Computed values

According to optB88-vdW//rev-vdW-DF2, the reaction HfH(cyclo[CCHCHCHCH])Cl* → HfHCl* + cyclo[CCHCHCHCH]* on Hf/N-terminated HfN(100) (remark: the same calculation in rev-vdW-DF2 missed its lab check; DFT didn't follow the whole path) has a reaction barrier measured from the adsorbed reactant of 2.00 eV.